crystal	symmetry	method	average volume per atom [Å³/atom]
ordered Si0.5Ge0.5O2	P6_3mc, No. 186	rigid-ion Morse (force field)	18.9